Simulation summary

| crystal | symmetry | theory | calculated ε(lowest unoccupied) − ε(highest occupied) [eV] |
|---|---|---|---|
| Hg2GeTe4 | I-4 | DFT-LDA | 0.031 |